Computed values

According to r2SCAN, the (0 0 1) face of Ta3Al [Cmcm, orthorhombic] (remark: on (001), next to Ta) has a transition-state energy for splitting H2O in r2SCAN of -0.49 eV. At the r2SCAN level, the (2 1 1) face of tetragonal dimanganese boride (remark: on (211), next to Mn, at a higher saddle than the lowest, with the bond at 1.34 Å) shows a transition-state energy for splitting H2O in r2SCAN of -0.113 eV. According to r2SCAN, the (11-21) face of UCoAl [P-62m, hexagonal] (remark: on the UCo side of (11−21), O next to U, H to Co and U, at a higher saddle than the lowest, with the bond at 1.27 Å) has a transition-state energy for splitting H2O in r2SCAN of -0.439 eV. At the r2SCAN level, the (0 1 0) face of Ti4TaIr [C2/m, monoclinic] (remark: on (010), O next to Ti, H to Ir and Ti) shows a transition-state energy for splitting H2O in r2SCAN of -0.999 eV. According to r2SCAN, the (1 1 0) face of eta-phase (Nb3Ni2Si) (remark: on the Ni side of (110), next to Nb, at a higher saddle than the lowest, with the bond at 1.16 Å) has a transition-state energy for splitting H2O in r2SCAN of -0.954 eV.